(100)-oriented Mg5Zn4 surface in I4/mmm, 4.4 Å film; LDA; density of states within about 0.2 eV of the Fermi energy 0.470 states/eV per atom
CuGaHg2S4 in I-4; r²SCAN; enthalpy of formation -0.5 eV atom⁻¹
NiAs-type AuSn; v2-sregTM; density of states within about 0.4 eV of the Fermi energy 0.331 states/eV per atom
Hf3In3Ti2 in P63/mcm; HSE; single-crystal elastic constant C33 220.3 GPa; single-crystal elastic constant C44 61.39 GPa; VRH Poisson's ratio 0.281
(110)-oriented CoCrMn2 surface in P4/mmm, 6.0 Å film; r²SCAN (remark: doubtful: it includes the strain energy of another functional's geometry); surface energy γ 2.4 J/m2
N3Ti2Zr in P-3m1, phosphorus replacing nitrogen (PN) (site 2 of 4), 1 in 24; r2SCAN+D3(BJ)-ATM; density of states within about 0.4 eV of the Fermi energy 0.382 states/eV per atom
La4Sn3 in I-43d, calcium replacing lanthanum (CaLa), 12.5% Ca; optB86b-vdW; density of states within about 0.4 eV of the Fermi energy 0.753 states/eV per atom
CaF6Pb in Fm-3m, indium replacing lead (InPb), 1 in 4; GGA-PBEsol; calculated max. energy gap near E_F 3.446 eV; calculated occupied-unoccupied gap 0.000 eV
cubic perovskite BaMoO3, cesium replacing barium (CsBa), 1 in 8; HSE; density of states within about 0.4 eV of the Fermi energy 0.298 states/eV per atom
(001)-oriented CoIr6Ru5 surface in Immm, 11.3 Å film; GGA-PBEsol; net spin moment 0.1 μ_B/atom
GeRh3Y2 in R-3m, gallium replacing germanium (GaGe), 1 in 4; BEEF-vdW; density of states within about 0.4 eV of the Fermi energy 0.540 states/eV per atom
NbW3S7Se in P3m1, neutral W vacancy (site 1 of 3), 36-atom cell, from the pure elements; vdW-DF-cx (remark: doubtful: it includes the strain energy of another functional's geometry); defect formation energy 5.2 eV
GeSiTi2V2 in P4mm, niobium replacing vanadium (Nb_V), 1 in 8; GGA-PBEsol; density of states within about 0.4 eV of the Fermi energy 0.585 states/eV per atom
(0001)-oriented O3Sm2 surface in P-3m1, 5.8 Å film; GGA-PBEsol; calculated band-gap energy 0.0 eV; vs expt.: bulk O3Sm2 (cubic, Ia-3): band gap 5.0 eV
HgTlF6 in P-1, sheet, 1 layer; SOGGA; vacuum work function 8.7 eV
EuTiO3Cl in C2/m, (110) surface, 10.7 Å film; r²SCAN; net spin moment 1.0 μ_B/atom